Task: estimate the r2SCAN meta-GGA result for BiMg8Sn2 (#12).
Answer: width of the energy range where the principal components of Re ε differ in sign 0.00 eV and average interband ε₂ between 800 and 2500 nm 54

Task: estimate the r2SCAN+rVV10 result for AlBiSr2Te5 (#36).
Answer: calculated E_g^dir 1.59 eV and calculated E_gap with SO coupling 1.05 eV

Task: estimate the r2SCAN+rVV10 result for Bi4Eu3Li4 (#71).
Answer: formation energy per atom -0.90 eV atom⁻¹

Task: estimate the r2SCAN meta-GGA result for Cr2Ni3B6 (Amm2) (remark: metallic, and in good metals electrons carry most of the heat).
Answer: ratio of bulk modulus to shear modulus 1.62, v_l 8.29 km/s, transverse sound velocity 4.82 km/s, Debye velocity 5.35 km/s, Debye temperature θ_D 801 K and minimum lattice thermal conductivity κ_min 2.5 W m⁻¹ K⁻¹

Q: What does GW (G0W0@r2SCAN) give for chalcopyrite BeN2Si?
A: The calculated E_g^dir is 5.72 eV, the QP weight at the VBM is 0.81 and the Z_CBM is 0.85.

Task: estimate the r2SCAN+rVV10 result for AgLaSeTe (#14).
Answer: elastic constant C44 35.9 GPa, elastic constant C55 26.1 GPa, elastic constant C66 29.0 GPa, elastic constant C15 1.2 GPa, elastic constant C25 6.6 GPa and elastic constant C35 -3.3 GPa

Q: What does r2SCAN meta-GGA give for AlCaIr (#57)?
A: The imaginary part of the interband dielectric function at 3 eV is 10 and the imaginary part of the interband dielectric function at 5 eV is 4.6.

Task: estimate the r2SCAN meta-GGA result for Co2In2Ga (Immm).
Answer: V_zz(Co) -2.49 ×10²¹ V/m², EFG asymmetry parameter η at the Co site 0.69, unsigned quadrupole coupling constant (QCC) of Co 25.3 MHz, highest ν_NQR(Co) 5.15 MHz, V_zz(In) 8.37 ×10²¹ V/m² and EFG asymmetry parameter η at the In site 0.53

Q: What does r2SCAN+U give for CaFe3O5 (Cmcm)?
A: The electron density-of-states effective mass is 18 m₀, the conduction-band effective DOS at 300 K is 1.9e+21 per cm³, the CB1–CB2 separation within the CBM spin channel is 0.00 eV, the hole mass is 10 m₀, the valence-band density-of-states effective mass is 9.6 m₀ and the valence-band effective DOS at 300 K is 7.5e+20 per cm³.

Task: estimate the r2SCAN meta-GGA result for MoNi5Zn4 (#123).
Answer: formation energy per atom -0.20 eV atom⁻¹

Q: What does r2SCAN meta-GGA give for Ir2Mg8Rh (#71)?
A: The calculated E_gap with SO coupling is 0.00 eV.

Q: What does r2SCAN meta-GGA give for GaCr3VSe8 (R3m)?
A: The mass density is 5.39 g/cm^3.